At the LDA level, PdTe2Br6 (space group P-1) (at 8 gigapascals) shows a conduction-band effective mass of 0.35 m_e.
At the HSE06+D3 level, HgGaCl4 (space group P-1) (at 2 GPa) shows a V/N of 25.2 Å3/atom.